Compound  Symmetry  Functional  Bulk modulus [GPa]
VIr5  Cmmm  MACE-MPA-0 (machine-learned potential)  374